Calculated properties

1. monoclinic hafnia, complex of a Sn dopant on a Hf site and a Sn dopant on a Hf site, charge +1, spin 1/2, about C1 symmetry, nucleus: Sn with 6 O at 2.03 to 2.20 Å, part of the defect, 3.88 Å from the atom with the most spin: HSE06 net spin on the atom (in its Voronoi cell) -0.001 electrons, net p spin on the atom (in its PAW sphere) -0.001 electrons
2. low quartz (silicon dioxide), complex of an Al dopant on a Si site and a Ge dopant on a Si site, total spin moment of 1 μB in the 0 charge state and 0 μB in the -1 charge state: HSE06 (remark: such energies were too low in their lab check) vertical emission energy if radiative (electron capture at charge 0) 5.16 eV, vertical photoionization energy (electron release from charge -1) 7.27 eV, vertical emission energy if radiative (hole capture at charge -1) 0.55 eV, vertical photoionization energy (hole release from charge 0) 2.67 eV
3. Si(100)-(2×1), with one F on each dimer atom, etch step (*Si)2(*SiF)SiF + ClF(g) → (*Si)2SiF2 + *SiClF (ClF breaking the Si-Si dimer bond), 1.18 nm² cell: r2SCAN+rVV10 change in the cell's outward dipole (at the transition state, from the surface before the step) -0.04 e Å, Hirshfeld charge of the reacting F atom (at the transition state) -0.09 e, Hirshfeld charge of the reacting Cl atom (at the transition state) 0.14 e
4. 4H-silicon carbide, complex of a B dopant on a Si site and a B dopant on a Si site, 4H polytype, charge 0, C1 symmetry, local vibrational mode: the 3rd highest of 4, mostly of atoms other than the defect's B and B, in a phonon gap: r2SCAN share of the mode's kinetic energy (on a C 1.65 Å from the defect's B) 0.30, share of the mode's kinetic energy (on a C 1.64 Å from the defect's B, the higher in share of 2 such) 0.22, share of the mode's kinetic energy (on a C 1.64 Å from the defect's B, the lower in share of 2 such) 0.15, share of the mode's kinetic energy (on the defect's B with the longer distance to its nearest C) 0.03